Simulation summary

compound  case  theory  remark  result
cleavage of the Si–O bond in the Al silicate model cluster Si(OH)3-OAl(OH)2(H2O) by aqueous H3PO4  associative pathway, 3 additional explicit waters, etchant concentration 1 mol/L  ωB97M-V/C-PCM//B3LYP-D4  this method missed its lab check; includes the metal's uptake of water; the metal may hold too few waters; forms with a further bridge, which can be much lower, were left out  product-complex free energy at 25 °C, referenced to the free reactants -0.9 kJ mol⁻¹
substitutional nitrogen impurity (N_O) in amorphous InGaZnO4 prepared by melt quenching at 3 K/ps  -  HSE06 (relaxed in HSE06)  a learned potential made the glass; not checked against measurements, and a related check on crystals missed  standard deviation over sites of the effective correlation energy U 0.47 eV
Gd/Ta co-doped tetragonal Hf0.5Zr0.5O2 (P42/nmc) with 3.12% Gd and 3.12% Ta on the cation sites  cell and ions relaxed to zero stress, single Hf15Zr15GdTaO64 SQS cell  HSE06 on r²SCAN+rVV10 geometries  not checked against measurements; 4f levels left out  HOMO offset relative to the polar orthorhombic Pca2_1 phase, with levels aligned at the anions -0.16 eV; conduction-band offset relative to the polar Pca21 phase (anion-aligned) 0.10 eV
the gas-phase reaction HfCl4 + Si(NH2)4 → Hf(NH2)Cl3 + SiCl(NH2)3  second reactant: a molecular model of an amino group; surface modeled: silicon nitride  transition-state theory with Eckart tunneling on PW6B95-D3(BJ)//ωB97X-D3(BJ)  not checked against measurements; the pair has a much lower bound form, so the molecule may stay on the site instead; another of the model's groups binds in the highest saddle, which may lie too low; overstated, as the saddle lies below the reactants; the pair may be trapped as a complex  log10 of the high-pressure-limit rate constant (cm³ molecule⁻¹ s⁻¹) at 100 °C -12.4; log10 of the high-pressure-limit rate constant (cm³ molecule⁻¹ s⁻¹) at 200 °C -13.2; log10 of the high-pressure-limit rate constant (cm³ molecule⁻¹ s⁻¹) at 300 °C -13.7; log10 of the high-pressure-limit rate constant (cm³ molecule⁻¹ s⁻¹) at 400 °C -14.0